With BLYP, we obtain for the (010) face of LaNi2Zn5 [Immm, orthorhombic] (3.6 Å film) (remark: doubtful: it includes the strain energy of another functional's geometry) a surface energy γ of 1.10 J/m².
Calculations on the (100) face of Fe2IrRh6 [C2/m, monoclinic] (12.4 Å film) with optB88-vdW (remark: doubtful: it includes the strain energy of another functional's geometry) yield a surface energy γ of 2.47 J/m².
Calculations on the (11-20) face of Li2Na2P2Sr [R-3m, rhombohedral] (8.8 Å film) with r2SCAN yield a surface energy γ of 0.72 J/m².
With r2SCAN, we obtain for the (11-20) face of AuInSb2 [P3m1, trigonal] (8.6 Å film) a surface energy γ of 0.18 J/m².
Calculations on the (010) face of ordered YSc0.5Ga0.5N2 [C2/m, monoclinic] (4.9 Å film) with r²SCAN+D3(BJ) yield a surface energy γ of 2.91 J/m².
With r2SCAN, we obtain for the (110) surface of Nb2Sn3 [Cmce] (11.2 Å film) a surface energy γ of 1.03 J/m².
With PBEsol, we obtain for the (100) face of ordered PbSnS1.5Te0.5 [P-1, triclinic] (6.9 Å film) (remark: doubtful: the cells may differ in a second way, such as a distortion that only some of them made, so their differences needn't come from the stated change) a surface energy γ of 0.59 J/m².
With SevenNet-l3i5 (machine-learned potential), we obtain for the (100) surface of V3Ru4Ni [I4/mmm] (8.4 Å film) a surface energy γ of 1.93 J/m².
Calculations on the (110) face of RuTaV2 [F-43m, cubic] (6.5 Å film) with HSE06 (remark: doubtful: it includes the strain energy of another functional's geometry) yield a surface energy γ of 3.03 J/m².
Calculations on the (010) face of ordered InP0.4As0.4Sb0.2 [Cm, monoclinic] (4.3 Å film) with PBEsol yield a surface energy γ of 0.46 J/m².
With LDA, we obtain for the (110) face of FeRu2Ta [Fm-3m, cubic] (6.5 Å film) (remark: doubtful: it includes the strain energy of another functional's geometry) a surface energy γ of 3.08 J/m².
Calculations on the (110) surface of InNiGe [F-43m] (10.4 Å film) with rVV10 (remark: doubtful: it includes the strain energy of another functional's geometry) yield a surface energy γ of 0.92 J/m².
Calculations on the (11-20) face of BaMnO6Pt [P312, trigonal] (5.1 Å film) with PBEsol yield a surface energy γ of 0.77 J/m².
Calculations on the (10-11) face of Ca4Pt3 [R-3m, rhombohedral] (8.3 Å film) with WC (remark: doubtful: it includes the strain energy of another functional's geometry) yield a surface energy γ of 0.90 J/m².
With PBEsol, we obtain for the (101) surface of Y5PtAu4 [P4/mmm] (3.5 Å film) a surface energy γ of 1.45 J/m².
With r2SCAN, we obtain for the (100) face of At2Cs2ORb2 [I4/mmm, tetragonal] (5.7 Å film) a surface energy γ of 0.15 J/m².
With PBEsol+D3, we obtain for the (100) face of ordered CuIn0.5Ga0.5SeTe [C2, monoclinic] (14.7 Å film) (remark: doubtful: it includes the strain energy of another functional's geometry) a surface energy γ of 0.83 J/m².
With HSE06, we obtain for the (110) face of Pb4S5Sn [I4/m, tetragonal] (19.7 Å film) a surface energy γ of 0.20 J/m².
Calculations on the (110) face of ordered Ta0.2Nb0.8Ru [P4/m, tetragonal] (10.1 Å film) with HSE06 (remark: doubtful: it includes the strain energy of another functional's geometry) yield a surface energy γ of 2.54 J/m².
Calculations on the (100) face of GaNi4Ta [C2/m, monoclinic] (6.4 Å film) with r2SCAN yield a surface energy γ of 1.97 J/m².
With PBEsol, we obtain for the (11-20) face of ordered Sn0.5Ge0.5Se0.5Te0.5 [R3m, rhombohedral] (10.5 Å film) a surface energy γ of 0.39 J/m².
With r²SCAN+SOC, we obtain for the (110) surface of Zr4WZn3 [P4/mmm] (4.7 Å film) (remark: doubtful: it includes the strain energy of another functional's geometry) a surface energy γ of 1.87 J/m².
With PET-OMAD-S (machine-learned potential), we obtain for the (110) face of IrLa2Pd [Fm-3m, cubic] (5.0 Å film) a surface energy γ of 0.73 J/m².
Calculations on the (110) face of AgSnTe3Y [P21/m, monoclinic] (7.6 Å film) with PET-OMAD-S (machine-learned potential) yield a surface energy γ of 0.37 J/m².
With PBEsol, we obtain for the (010) face of CuGe2P3 [Cc, monoclinic] (17.0 Å film) a surface energy γ of 0.91 J/m².
With HSE06, we obtain for the (100) surface of YGe [Pnma] (7.9 Å film) (remark: doubtful: it includes the strain energy of another functional's geometry) a surface energy γ of 1.63 J/m².
Calculations on the (10-10) surface of Ca2PdAl3 [P63/mmc] (14.5 Å film) with HSE06 (remark: doubtful: it includes the strain energy of another functional's geometry) yield a surface energy γ of 0.84 J/m².
Calculations on the (110) face of CuPd2 [I4/mmm, tetragonal] (9.6 Å film) with MEAM (force field) yield a surface energy γ of 1.65 J/m².
With CHGNet 0.3.0 (machine-learned potential), we obtain for the (010) face of MnNaO4Rb2 [P21/m, monoclinic] (14.9 Å film) a surface energy γ of 0.25 J/m².
With r2SCAN, we obtain for the (110) face of AuMgY2 [P4/mmm, tetragonal] (10.4 Å film) a surface energy γ of 1.06 J/m².
Calculations on the (101) face of Au2SnSr3 [P4/mmm, tetragonal] (7.2 Å film) with PET-MAD-S 1.6 (machine-learned potential) yield a surface energy γ of 0.77 J/m².
Calculations on the (010) face of Cd3CsLiO4 [Cm, monoclinic] (7.5 Å film) with TM (remark: doubtful: it includes the strain energy of another functional's geometry) yield a surface energy γ of 0.86 J/m².